| Compound | Symmetry | Case | measured | Method | Result |
|---|---|---|---|---|---|
| Cu₅Zn | P3̄m1, #164 | -2.4% biaxial strain in the (11-20) plane | - | PBE | electronic density of states near the Fermi level (within about 0.2 eV) 0.284 states/eV per atom |
| MoSi2 | Fm-3m | - | - | BLYP | electronic density of states near the Fermi level (within about 0.2 eV) 0.860 states/eV per atom; avg. Fermi velocity vF 3.641 10⁵ m/s; energy relative to the P6222 phase 552.8 meV atom⁻¹ |
| fcc Pt | - | - | - | PBE | electronic density of states near the Fermi level (within about 0.2 eV) 1.901 states/eV per atom; avg. Fermi velocity vF 4.082 10⁵ m/s |
| Heusler MnCo₂Ga | Fm3̄m, #225 | - | ordered moment 3 μB (L21, for Mn) | PBEsol | electronic density of states near the Fermi level (within about 0.2 eV) 0.547 states/eV per atom; avg. Fermi velocity vF 2.048 10⁵ m/s; spin polarisation near the Fermi level 75.75 %; largest single-site spin moment (m_max) 2.575 μB |